First-principles data

Calculations on Cs2Cd2O3 [P21/c] with r2SCAN yield a density of 6.17 g/cm³, an energy above competing phases of 16 meV/atom and a cohesive energy of 2.95 eV/atom. Calculations on trigonal BS2ScZr [P3m1, No. 156] with r2SCAN yield a density of 3.49 g/cm³, a cohesive energy of 5.39 eV/atom and a states at Fermi level of 0.473 per eV per atom.